| formula | space group | theory | volume [Å³/atom] |
|---|---|---|---|
| tetragonal Ti₇Mo | P4/mmm, tetragonal | HSE06 | 16.8 |